Simulation summary

HSE06 predicts that the Bi2Si2O7 (1 1 0) surface (space group C2/m, #12) (16.7 Å thick film) has an average nearest-neighbor distance of 1.735 angstrom, a film thickness t from the outermost nuclear positions of 15.12 angstrom and a shortest interatomic distance of 1.587 angstrom.
PBEsol+DMFT gives ordered W0.5Mo0.5Pt (space group P4/mmm, #123) a largest persistent d-electron local moment in the paramagnet of 0.142 μ_B and a largest equal-time local magnetic moment of any d shell of 1.743 μ_B.
HSEsol gives the (11-20) surface of Sr2FeAuO6 (space group R-3) (8.4 Å film) (remark: not the ground state) a largest local magnetic moment (spin contribution) of 3.219 μ_B.
PBEsol gives the (010) surface of Ga5P3As2 (space group Cm) (3.9 Å film) a CBM depth below vacuum of 3.8 eV.
HSE06 gives the intermetallic CaAg2Ga (10-10) surface (space group R-3m, #166) (7.8 Å thick film) a DOS within ~0.2 eV of EF of 0.461 states/eV per atom.
PBEsol gives the (0 1 0) surface plane of titanium vanadium oxide TiVO3 (space group P21/m, #11) (10.1 Å thick film) (remark: doubtful: the cell isn't fully relaxed) a workfunction of 3.4 eV.
HSE06 gives the scandium manganese silicide ScMnSi (space group P4/nmm, #129) (remark: doubtful) an atomic volume of 18 A^3/atom.
HSE06 predicts that Cd_Ca in calcium tungsten oxide Ca2WO5 (space group C2, #5) (1-in-8 replacement) has a calculated largest energy gap near the Fermi level of 5.019 eV and a calculated occupied-unoccupied gap of 5.019 eV.